DFT results

PBEsol on HSE06 geometries predicts that the Be-Mg pair (Be_C–Mg_C) in diamond (carbon) (charge 0, spin 1, about C3v symmetry, nucleus: C with 3 C at 1.49 to 1.51 Å and 1 Mg at 2.00 Å, with the most spin, mean of 3 alike) has an isotropic ¹³C hyperfine coupling constant of 39.8 MHz, a dipolar part of the ¹³C hyperfine interaction, (A∥ − A_iso)/2 of 22.0 MHz and a Voronoi spin population of the atom of 0.381 electrons. r2SCAN+rVV10 predicts that the reaction Mg-O + H2 → Mg-H + H-O of one molecule with one Mg-O bond in MgSiO₃ (amorphous) (for one 2.03 Å Mg–O linkage taken as typical, its attacked Mg having 5 bonds to O and its outgoing O having 1 to Si and 2 to Mg, at 121° and 124° to the linkage) (remark: barely checked against measurements; a learned potential made the glass; other bonds change too; probably about 0.2 eV too low, to judge by coupled cluster on molecules; the search is unsure in glasses with a metal) has a TS energy (relative to the isolated molecule and bare glass) of 2.21 eV and an E_act with respect to the molecule's most favorable state next to the bond of 1.90 eV. transition-state theory on rev-vdW-DF2//r2SCAN+rVV10 predicts that the reaction N-H* + TiF4 → N-TiF3* + HF (first ligand exchange) on (0001) face of β-Si₃N₄ bearing 6.0 NH₂ and 6.0 NH per 100 Å² (computational cell spanning 1.50 nm^2) (remark: r2SCAN+rVV10 missed its lab check on barriers; the products lie above the transition state) has a log10 of the reaction rate per free site (s⁻¹) from the gas phase at 1 Torr and 200 °C of -1.5, a log10 of the reaction rate per free site (s⁻¹) from the gas phase at 1 Torr and 300 °C of -0.9, a log10 of the reaction rate per free site (s⁻¹) from the gas phase at 1 Torr and 400 °C of -0.5, a base-10 logarithm of the forward reaction rate constant (s⁻¹) from the adsorbed complex at 100 °C of -2.9, a base-10 logarithm of the forward reaction rate constant (s⁻¹) from the adsorbed complex at 200 °C of 0.5 and a base-10 logarithm of the forward reaction rate constant (s⁻¹) from the adsorbed complex at 300 °C of 2.8. r2SCAN ΔSCF on r2SCAN+rVV10 geometries gives a C atom (bonded to 3 H and C; one of 4 alike) of intact adsorbed Hf(NEtMe)4 on bare MgO (100) substrate (coverage 0.71 × 10¹⁴ cm⁻²) (remark: its lab check passed, but had no case like this) a C 1s BE (vs. E_vac of the adsorbate-free surface, one-point calibration to experiment) of 289.27 eV. r2SCAN gives Pt on Zr's site in monoclinic ZrO2 (P21/c) (net spin 1 μB at charge -1 and 0 μB at charge -2, in a metastable form at charge -2) (remark: one charge is never the lowest (negative U); the host also self-traps holes; such energies were too low in their lab check) an E_em for hole capture at q = -2 (vertical, if radiative) of 2.03 eV. r2SCAN gives the C-Y pair (C_O–Y_Hf) in ordered Hf₀.₅Zr₀.₅O₂ (No. 7) (polar orthorhombic phase, Hf and Zr in alternate (001) planes, charge +1, at a 3-fold site of O, C1 symmetry, local vibrational mode: the only one) a fractional contribution of the defect's carbon atom to the kinetic energy of the mode of 0.79, a kinetic energy distribution (KED) fraction for the more strongly contributing of 2 O atoms located 1.50 Å from the defect C of 0.08 and a kinetic energy distribution (KED) fraction for the more weakly contributing of 2 O atoms located 1.50 Å from the defect C of 0.08. RPBE on r2SCAN geometries gives Ge diffusing by the vacancy mechanism in ZrC (zirconium carbide) (No. 225) (Zr sublattice, paired with V_Zr, rich limits at the elemental references or the onset of spontaneous vacancy formation, other compounds not considered) (remark: the same calculation in r2SCAN missed its lab check; a lower path may be missing; diffusion in real samples may be far faster) an activation energy of diffusion with equilibrium vacancies, Zr-rich of 8.32 eV and an activation energy of diffusion with equilibrium vacancies, C-rich of 7.45 eV. PBEsol on rescaled r2SCAN geometries gives interstitial Ar in Mo3Si (Pm-3n) (most stable site, Ar next to 3 Mo and 2 Si, Ar taken from Ar gas) (remark: not checked against measurements; the small cell strains the interstitial, raising its energy) an E_sol (no ZPE) of 13.05 eV and a solution energy including r2SCAN zero-point energy of 13.11 eV. optB88-vdW on rev-vdW-DF2 geometries predicts that an ordered monolayer of the carboxylic acid C11H5F17O2 (R-COOH → RCOO* + H*, R = 1H,1H,2H,2H-perfluorodecyl, H* on a surface anion) on uncoated GaN(101̄0) substrate (2.03 molecules per square nanometre, with 1 in the computational cell) (remark: this kind of calculation missed its lab check; such changes were mostly too negative) has a work function change upon coating (vacuum level shift, no band bending) of -0.41 eV. transition-state theory with Eckart tunneling on PW6B95-D3(BJ)//ωB97X-D3(BJ) gives the gas-phase proton-transfer reaction RhCl₃ + H₂O₂ → Rh(OOH)Cl₂ + HCl (remark: the same calculation in ωB97M-V missed its lab check on rates; a ground state's spin is unsure; overstated, as the saddle lies below the reactants) a common logarithm of the high-pressure limiting rate coefficient in cm³ molecule⁻¹ s⁻¹ at 100 °C of -10.9, a common logarithm of the high-pressure limiting rate coefficient in cm³ molecule⁻¹ s⁻¹ at 200 °C of -11.7, a common logarithm of the high-pressure limiting rate coefficient in cm³ molecule⁻¹ s⁻¹ at 300 °C of -12.1 and a common logarithm of the high-pressure limiting rate coefficient in cm³ molecule⁻¹ s⁻¹ at 400 °C of -12.4. HSE06 predicts that the Al-vacancy pair (Al_Zn–V_In) in InGaZnO₄ (IGZO) (No. 10) (cation-ordered model, 6-fold O-coordinated In site, mean neighbour distance 2.19 Å, spin moment 2 μB at charge 0 and 1 μB at charge -1) (remark: one charge is never the lowest (negative U); the same atoms are lower as another defect; the spin is unsure; from an extrapolated curve; such values missed their lab check) has a Franck–Condon relaxation energy in charge state 0 after a vertical transition from charge state -1 of 1.11 eV and a S (q = 0, from the q = -1 geometry) of 37. RPBE gives a single Ga adatom on Al(100) (remark: the same calculation in r2SCAN+rVV10 missed its lab check on barriers) a lowest-barrier direction's hop activation energy of 0.368 eV.